Calculations on tetragonal Y2HfN3 in I4/mmm with LDA yield a ΔHf of -2.39 eV per atom.
With PET-OMAD-S (machine-learned potential), we obtain for rhombohedral Hf2V3Pt in R-3m a ΔHf of -0.43 eV per atom.
With PBEsol, we obtain for rhombohedral Ta2W5 in R-3m a ΔHf of -0.10 eV per atom.
Calculations on cubic SrPt4Ag in F-43m with optB88-vdW yield a ΔHf of -0.53 eV per atom.
With PBEsol, we obtain for MgB2Se3S in Cm a ΔHf of -0.44 eV per atom.
With rVV10, we obtain for monoclinic VCdBr4 in C2/m a ΔHf of -1.11 eV per atom.
Calculations on TaSi3CGe3 in R3m with r2SCAN yield a ΔHf of 0.21 eV per atom.
Calculations on trigonal Zn5HgS2Te4 in P3m1 with PBEsol yield a ΔHf of -0.41 eV per atom.
With vdW-DF3-opt1, we obtain for monoclinic SnSi4Ge2C3 in Cm (remark: doubtful: it includes the strain energy of another functional's geometry) a ΔHf of 0.28 eV per atom.
With r2SCAN, we obtain for cubic ScRhCuAl in F-43m a ΔHf of -0.73 eV per atom.
Calculations on HfZrVN2 in R3m with HSE06 yield a ΔHf of -1.33 eV per atom.
With vdW-DF2, we obtain for monoclinic MgPb2HgTe4 in Pm (remark: doubtful: it includes the strain energy of another functional's geometry) a ΔHf of -0.38 eV per atom.